With r2SCAN+rVV10, we obtain for RbGaSn2S6 (P1) a formation enthalpy of -0.8 eV per atom.
Calculations on Ca4MgO5 (Cm) (no spin) with r2SCAN+U yield a formation enthalpy of -3.1 eV per atom.